{"formula": "MgY₂HfO₆(010) surface", "sg": "P2₁/c", "case": "5.7 Å film", "xc": "MACE-MPA-0 (machine-learned potential)", "surface energy [J/m²]": 1.25}
{"formula": "InSbSe", "sg": "Pm", "case": "freestanding sheet, 1 layer", "xc": "HISS", "remark": "doubtful", "electron affinity [eV]": 3.55}
{"formula": "Ga₂AlBN₄", "sg": "P4̄2m", "case": "V_Ga⁰, 32-atom cell", "xc": "r2SCAN+D4", "net spin moment of the cell [μB]": 3, "largest spin moment on one atom [μB]": 0.451}
{"formula": "WCo₄NiSi₉", "sg": "R3m", "case": "Niᵢ⁰, 45-atom cell", "xc": "HSE06", "density of states within about 0.4 eV of the Fermi level [states/eV per atom]": 0.226}
{"formula": "Cs₂CaI₄", "sg": "I4/mmm", "xc": "PBEsol", "volume [Å³ per atom]": 49.2}
{"formula": "ordered Sr₀.₅Ca₀.₅Si₂", "sg": "P3̄m1", "case": "Cd_Ca, 1 in 4", "xc": "r2SCAN", "remark": "doubtful", "substitution energy [eV]": 2.48}
{"formula": "YCuAs₂", "sg": "C2/m", "case": "Cuᵢ⁰, 32-atom cell, from the pure elements", "xc": "SevenNet-l3i5 (machine-learned potential)", "formation energy [eV]": 0.34}
{"formula": "TaCo₄Al₅", "sg": "P4/mmm", "xc": "MACE-MPA-0 (machine-learned potential)", "volume [Å³ per atom]": 12.6}